Calculated properties

CoSi₂ [No. 225], Ni on Co's site near Co on Si's site
functional: r²SCAN + defect scattering theory
remark: not checked against measurements
residual resistivity increase per at.% of defects, dilute limit: 20.9 μΩ cm per at.%

NiAl [No. 221], O at a vacancy of Ni near Ni on Al's site
functional: r²SCAN + defect scattering theory
remark: not checked against measurements
residual resistivity increase per at.% of defects, dilute limit: 15.8 μΩ cm per at.%

Al₅W [No. 182], Cᵢ–V_Al complex, vacant Al site, Wyckoff position 2d
functional: r²SCAN + defect scattering theory
remark: not checked against measurements; only the initial slope, as a whole at.% may add far less
direction-averaged residual resistivity per atomic percent in the dilute limit: 50.7 μΩ cm per at.%
specific residual resistivity along the a axis (dilute limit): 45.6 μΩ cm per at.%
dilute-limit defect resistivity per at.% for current along c: 60.9 μΩ cm per at.%

Al2Lu [Fd-3m], added Lu atom, having taken the site of one Al, which it pushed off
functional: LAK + defect scattering theory
remark: not checked against measurements; less reliable, as a host atom has left its site
residual resistivity increase per at.% of defects, dilute limit: 50.1 μΩ cm per at.%

PdAl [No. 198], O at a vacancy of Pd near Pd on Al's site
functional: r²SCAN + defect scattering theory
remark: not checked against measurements; another form has nearly the same energy
residual resistivity increase per at.% of defects, dilute limit: 69.7 μΩ cm per at.%

Al₂La [No. 227], Oᵢ–V_Al complex
functional: RPBE + defect scattering theory
remark: not checked against measurements
residual resistivity increase per at.% of defects, dilute limit: 44.9 μΩ cm per at.%

Ni2Al3 [P-3m1], F at a vacancy of Ni near Ni on Al's site, replacing one 1a Al atom
functional: LAK + defect scattering theory
remark: not checked against measurements
direction-averaged residual resistivity per atomic percent in the dilute limit: 40.9 μΩ cm per at.%